formula & functional & d_reactant(Si-P), leaving ligand [angstrom] & total Mayer-Wiberg bond order to the leaving ligand & relaxed force constant (1/compliance constant) of the scissile bond [N/m] & net Bader charge on the leaving group in the reactant [e] & vertical bond dissociation energy, electronic energy only [kJ/mol] \\
\hline
the gas-phase reaction SiH2(PH3) → SiH2 + PH3 & PBE0-D3(BJ) & 2.290 & 0.89 & 126 & -0.03 & 141 \\